DFT results

When FeNi$_{2}$ in I4$_{1}$/amd is calculated with PBEsol, the V/N is 11 A^3/atom. When a Cs$_{2}$PdS$_{2}$(010) slab in Immm (t$_{film}$ = 7.4 Å) is calculated with r2SCAN, the calculated E$_{g}$ is 1.4 eV. We ran PBEsol on a Pb$_{3}$SnSe$_{3}$Te(110) slab in P4mm (t$_{film}$ = 9.4 Å) and found that its ionization potential (IP) is 4.1 eV. We ran HSE06 on the (010) surface of Hf2CoAu in P21/m (8.3 Å film) and found that its N(E) within ~0.2 eV of E$_{F}$ is 0.545 states/eV per atom. When HfCo$_{6}$Ga$_{5}$ in Cmmm is calculated with PBEsol, the lowest zone-centre optic mode frequency (negative when imaginary) is 113.8 cm^-1. When PbGe$_{3}$O$_{8}$ in P2 is calculated with TM (remark: doubtful: the cell isn't fully relaxed), the directional harmonic mean hole mass ⟨1/m$_{h}$*⟩⁻¹ is 3.102 m₀ and the mixing energy relative to PbO$_{2}$ and GeO$_{2}$ in the Pbcn structure is 53.67 meV atom⁻¹. We ran HSE06 on a BaCaTe$_{4}$(100) slab in P4/nbm (t$_{film}$ = 6.9 Å) and found that its average nearest-neighbor distance is 2.962 Å, its film thickness measured between the outermost atomic centers is 5.739 Å and its minimum nearest-neighbour distance is 2.777 Å. When a HfNbAu(100) slab in P4/nmm (t$_{film}$ = 3.4 Å) is calculated with PBEsol+DMFT, the highest long-lived on-site d-electron moment in the paramagnetic (PM) phase is 0.108 Bohr magnetons, the maximum instantaneous local moment of a d shell is 1.764 Bohr magnetons and the quasiparticle mass enhancement is 1.047. We ran r2SCAN on a neutral Rh-on-In antisite in RhPt5In2 in Pbam (32-atom cell, from the pure elements) and found that its defect formation energy is 1.8 eV. We ran r2SCAN on Hf$_{2}$ZrCo$_{3}$ in P4/mmm and found that its unit-cell edge length a is 3.178 Å and its unit cell dimension c is 9.573 Å. We ran optB88-vdW on a neutral Te vacancy (next to 3 Ag and 3 Sb) in AgSbTe2 in P-3m1 (36-atom cell, from the pure elements) (remark: doubtful: it includes the strain energy of another functional's geometry) and found that its defect formation energy is 0.3 eV. When Sc$_{6}$RuTeSe in P$\bar{6}$ is calculated with r2SCAN+rVV10 (remark: doubtful: it includes the strain energy of another functional's geometry), the enthalpy of formation is -0.9 eV per atom. We ran HSE06 on Au at the Ni position (11-fold site) in Ni$_{6}$HfGe$_{4}$ in P$\bar{6}$m2 (1-in-18 replacement) and found that its substitution energy is 1.2 eV. We ran r2SCAN+SOC on a BaIn$_{2}$Ga(010) slab in Amm2 (t$_{film}$ = 10.1 Å) and found that its WF is 3.5 eV. When MoVSe4 in Pmma is calculated with r2SCAN+rVV10, the N(E) within ~0.4 eV of E$_{F}$ is 0.390 states/eV per atom, the spin polarisation near the Fermi level is -20.90 % and the largest local spin magnetic moment μ$_{spin}$ is 0.831 Bohr magnetons. We ran PBEsol on a neutral Co vacancy in RuRh2Co in P4/mmm (32-atom cell, from the pure elements) and found that its defect formation energy is 1.8 eV. When a Ca$_{2}$LuSbO$_{6}$(11$\bar{2}$0) slab in R$\bar{3}$ (t$_{film}$ = 11.4 Å) is calculated with PBEsol, the CBM depth below vacuum is 3.4 eV. We ran HSE12s on a La$_{2}$ZnTiO$_{6}$(010) slab in P2$_{1}$/c (t$_{film}$ = 8.4 Å) and found that its CBM depth below vacuum is 2.0 eV. We ran PBEsol on Li$_{2}$Cd$_{2}$Ag in P4/m and found that its N(E) within ~0.4 eV of E$_{F}$ is 0.310 states/eV per atom. We ran r2SCAN on P substituting for S (site 1 of 2) in Sc2S3 in C2/c (1 in 30) (remark: doubtful: two programs disagree under PBEsol) and found that its largest local spin magnetic moment μ$_{spin}$ is 0.531 Bohr magnetons. When Hg2OCl in C2/c is calculated with LDA, the calculated maximum bandgap in the neighbourhood of the Fermi energy is 1.873 eV and the calculated electronic gap between occupied and empty levels is 1.873 eV. We ran PBEsol on neutral Si on the Mn site in MnAlSi in Pnma (24-atom cell, μ$_{i}$ = μ$_{i}$(pure element)) and found that its defect formation energy is 4.3 eV. We ran PBEsol on Pt$_{2}$PdNi$_{9}$ in P4/mmm and found that its N(E) within ~0.4 eV of E$_{F}$ is 1.495 states/eV per atom, its spin polarisation near the Fermi level is -54.80 % and its largest local spin magnetic moment μ$_{spin}$ is 0.737 Bohr magnetons. We ran HSEsol+SOC on a cubic double perovskite Cs$_{2}$KInCl$_{6}$(110) slab (t$_{film}$ = 11.5 Å) and found that its ionization potential (IP) is 7.6 eV.